Calculations on CoAg<sub>2</sub>Al<sub>2</sub> (110) [I4mm, #107] (film thickness 14.6 Å) with DFT (PBEsol) yield a magnetic moment of 0.06 μB per atom.